monoclinic NdBrF2 in P21/m, no. 11 was studied in r2SCAN+rVV10 (remark: 4f moments left out), where its magnetic moment equals 0.00 μB/atom.

Within HSE, orthorhombic Ba3Ti2O7 in Fmm2, no. 42 is found to have a magnetic moment of 0.00 μB/atom.

tetragonal diindium trisulfide was studied in HSE, where its magnetic moment equals 0.00 μB/atom.

Within r2SCAN+rVV10, HfSnO4 in I41/a is found to have a magnetic moment of 0.00 μB/atom.

monoclinic Ni(NO3)2·2H2O in P21/c, no. 14 was studied in r2SCAN+U+rVV10 (remark: the magnetic order is undecided), where its magnetic moment equals 0.13 μB/atom.

Within r2SCAN+rVV10, Ce2BiN in P4/nmm (remark: the magnetic order is undecided) is found to have a magnetic moment of 0.48 μB/atom.

Within r²SCAN, trigonal Nb20Ge14C in P31m, no. 157 is found to have a magnetic moment of 0.00 μB/atom.

Within r²SCAN, triclinic Sc2Se5O13 in P-1, no. 2 is found to have a magnetic moment of 0.00 μB/atom.

Within r²SCAN, cubic YHf7Pd16Sn8 in Fm-3m, no. 225 is found to have a magnetic moment of 0.00 μB/atom.

Within r²SCAN, PdCd in Pm-3m is found to have a magnetic moment of 0.00 μB/atom.

monoclinic CaAu2Si in P21/c, no. 14 was studied in r²SCAN, where its magnetic moment equals 0.00 μB/atom.

Within r2SCAN+U, rhombohedral Ni8Sn7Si(BO3)16 in R-3, no. 148 (remark: the magnetic order is undecided) is found to have a magnetic moment of 0.00 μB/atom.

tetragonal CuAgZn2 in P4/mmm, no. 123 was studied in r²SCAN, where its magnetic moment equals 0.00 μB/atom.

C4H4I2 in P-1 was studied in r2SCAN+rVV10, where its magnetic moment equals 0.00 μB/atom.

Within r2SCAN+rVV10, rhombohedral Rb4MgF6 in R-3c, no. 167 is found to have a magnetic moment of 0.00 μB/atom.

orthorhombic Ti5Co6Al in Immm, no. 71 was studied in r²SCAN, where its magnetic moment equals 0.40 μB/atom.